Calculated properties

At the r2SCAN+D3(BJ)-ATM level, ZnO (zinc(II) oxide) (+1% uniaxial strain along [1-100]) shows an effective mass of electrons of 0.19 m_0. In experiments on unstrained ZnO (P63mc), the electron mass is 0.24 m_e (298 K). At the PBE+D3(BJ) level, In2AlPAs2 (space group Cm) (at 8 GPa) shows an effective mass of electrons of 0.09 m_0. According to PBE, ScAlO3 (scandium aluminate) (space group R32) (remark: doubtful) has an effective mass of electrons of 1.91 m_0. At the GLLB-SC level, NaSbTe2 (space group R-3m) (+3.6% uniaxial strain along [0001]) shows an effective mass of electrons of 0.17 m_0. According to PBE, LaCuPCl (space group R3m) has an effective mass of electrons of 1.01 m_0. According to PBE, BaSrTi2O6 (BST50) (space group I4mm) (+2.4% biaxial strain in the (001) plane, other dimensions held) has an effective mass of electrons of 0.66 m_0. According to vdW-DF, BaSrZr2O6 (space group Fm-3m) (at 16 GPa) has an effective mass of electrons of 0.46 m_0. According to r2SCAN, InAlO3 (space group Cm) (-2.25% uniaxial strain along [001]) has an effective mass of electrons of 0.29 m_0. According to PBEsol, GeSi4C5 (space group R3m) has an effective mass of electrons of 0.38 m_0. At the LDA level, Ca2PH (space group P-6m2) (at 6 GPa) shows an effective mass of electrons of 1.57 m_0. According to GLLB-SC, HfTiGe2O8 (space group Pm) (+1.6% uniaxial strain along [010]) (remark: doubtful) has an effective mass of electrons of 7.35 m_0. At the mBJ level, CdSnO2 (space group P21/m) shows an effective mass of electrons of 0.50 m_0. According to GLLB-SC, InAlSe2 (space group Cm) (+1% uniaxial strain along [100]) (remark: doubtful) has an effective mass of electrons of 0.31 m_0. At the PBE level, LaLuAl2O6 (space group P-3m1) shows an effective mass of electrons of 0.38 m_0. At the mBJ level, KMgLuN2 (space group P-4m2) (at 3 GPa) shows an effective mass of electrons of 0.43 m_0. At the r2SCAN level, YIn2AlN4 (space group I-4m2) shows an effective mass of electrons of 0.12 m_0. At the PBEsol level, Sn2GeSiO8 (space group I-4) (+1.6% biaxial strain in the (110) plane) shows an effective mass of electrons of 0.20 m_0. According to PBEsol, maricite sodium manganese(II) phosphate (space group Pnma) (remark: not the ground state) has an effective mass of electrons of 1.15 m_0. According to PBE+D3(BJ), Sn3GeO8 (space group P2/m) has an effective mass of electrons of 0.29 m_0. At the PBEsol level, K3Na2Br5 (space group I4/mmm) shows an effective mass of electrons of 0.36 m_0. According to LDA, IrHf2NbO8 (space group Cmm2) (+2.4% uniaxial strain along [100], other dimensions held) (remark: doubtful) has an effective mass of electrons of 0.63 m_0. At the rSCAN level, AlGa3O6 (space group Cm) shows an effective mass of electrons of 0.30 m_0. At the r2SCAN+rVV10 level, Pb3ZnS2Se2 (space group Cm) shows an effective mass of electrons of 0.34 m_0. According to rev-vdW-DF2, alpha-tin monoselenide (space group Pnma) (+1.5% shear strain between [001] and [100]) has an effective mass of electrons of 0.15 m_0.